Computed values

HSE06 predicts that a (010) slab of Sr2FeNbO6 (P2_1/c) (slab thickness = 5.6 Å) (remark: not the ground state) has an electron affinity of 1.9 eV.

r2SCAN predicts that a sheet of Pt2S3Se has an electron affinity of 4.6 eV.

r2SCAN gives a (010) slab of CaPb2Te3 (Immm) (slab thickness = 6.4 Å) an electron affinity of 2.9 eV.

rVV10 gives a two-dimensional (2D) nanosheet of Sn4PtS3Se7 (Cm) (number of layers: 1) (remark: doubtful) an electron affinity of 5.3 eV.